DFT results

- Si dangling bond (backed by two Si and one Ge) with added Cl near the interface of HfO2/SiO2 on Si0.5Ge0.5(001) strained to Si, 0.6 Å beneath interface 1 in Si0.5Ge0.5, upper (001) Si0.5Ge0.5–SiO2 interface: r²SCAN (remark: one site in one model; shallow levels aren't counted; a lower structure may be missing) q (E_VBM ≤ EF ≤ E_CBM, Si0.5Ge0.5) 0.00 e